{"compound": "Ca2NiIrO6", "space_group": "C2/m, monoclinic", "system": "193Ir Mössbauer spectroscopy", "method": "r2SCAN", "isomer shift at Ir nuclei with respect to a metallic Ir absorber [mm/s]": 0.76}
{"compound": "La6RhBr10", "space_group": "P-1, triclinic", "method": "r2SCAN+rVV10 shifted to the HSE06 gap", "long-wavelength limit of the optical refractive index n∞": 2.90, "optical permittivity ε_opt": 8.38, "n(589 nm)": 1.94, "birefringence Δn at long wavelengths": 0.348, "optical anisotropy Δn (589 nm)": 0.377, "direct absorption onset at α = 1 μm⁻¹ [eV]": 0.56}
{"compound": "BaZrBr6", "space_group": "C2/m, monoclinic", "method": "r2SCAN+rVV10 shifted to the HSE06 gap", "long-wavelength limit of the optical refractive index n∞": 1.98, "optical permittivity ε_opt": 3.92, "n(589 nm)": 2.06, "birefringence Δn at long wavelengths": 0.049, "optical anisotropy Δn (589 nm)": 0.057, "Abbe's number": 15}
{"compound": "ZnSnO3", "space_group": "Pnma, orthorhombic", "method": "r2SCAN", "B/G": 2.17, "longitudinal acoustic velocity [km/s]": 6.68, "sound velocity vT (shear mode) [km/s]": 3.57, "mean sound velocity vm [km/s]": 3.99, "TD [K]": 534, "κL,min [W/(m·K)]": 1.6}
{"compound": "LaMg2Pt4Al", "space_group": "R-3m, rhombohedral", "method": "r2SCAN", "cell volume per atom [Å^3/atom]": 18}
{"compound": "Ti5Ta2Al2", "space_group": "C2/m, monoclinic", "method": "r2SCAN", "shortest Ti–Ti bond length [Å]": 2.79, "minimum Ti–Al interatomic distance [Å]": 2.81, "minimum Ta–Al interatomic distance [Å]": 2.82}
{"compound": "Na2Ba3Pd", "space_group": "Cmmm, orthorhombic", "method": "r2SCAN", "ε′(633 nm)": -6.8, "ε″(633 nm)": 6.1}
{"compound": "Y3Ru2Si3", "space_group": "Cmcm, orthorhombic", "method": "r2SCAN", "avg. Im ε_inter for λ from 800 to 2500 nm": 26}
{"compound": "Cs5InBr6", "space_group": "C2/m, monoclinic", "method": "r2SCAN+rVV10 shifted to the HSE06 gap", "long-wavelength limit of the optical refractive index n∞": 1.72, "optical permittivity ε_opt": 2.97, "n(589 nm)": 1.77, "birefringence Δn at long wavelengths": 0.001, "optical anisotropy Δn (589 nm)": 0.001, "Abbe's number": 23}
{"compound": "AgIrF5", "space_group": "C2/c, monoclinic", "method": "r2SCAN", "m* of holes at 9° from the normal to (001) [m_0]": 3.1, "hole effective mass at 9° from the a axis [m_0]": 3.5, "mh* (∥ b) [m_0]": 8.5}
{"compound": "C11H18N2Sn", "space_group": "P-1, triclinic", "method": "r2SCAN+rVV10", "C11 [GPa]": 17.0, "C12 [GPa]": 12.4, "C13 [GPa]": 4.9, "C22 [GPa]": 18.1, "C23 [GPa]": 5.5, "C33 [GPa]": 29.8}
{"compound": "Sc5Se5S2", "space_group": "C2/m", "method": "r2SCAN", "bulk modulus [GPa]": 80}
{"compound": "Rb2MnFeBr6", "space_group": "C2/m, monoclinic", "method": "r2SCAN+U+rVV10", "out-of-plane hole effective mass (⊥ ab) [m_0]": 2.9, "mh* (∥ b) [m_0]": 3.1}
{"compound": "TbPt2In", "space_group": "P6_3/mmc, hexagonal", "method": "r2SCAN", "⟨V_Bader⟩(Tb) [Å3]": 16.1, "⟨V_Bader⟩(Pt) [Å3]": 23.4, "⟨V_Bader⟩(In) [Å3]": 17.9}
{"compound": "NiCu3", "space_group": "C2/m", "method": "r2SCAN", "⟨V_Bader⟩(Ni) [Å3]": 11.3, "⟨V_Bader⟩(Cu) [Å3]": 11.1}
{"compound": "Y12Fe6In", "space_group": "Im-3, cubic", "method": "r2SCAN", "log-log slope of magnetic moment versus volume": 0.84, "bulk modulus [GPa]": 53.5}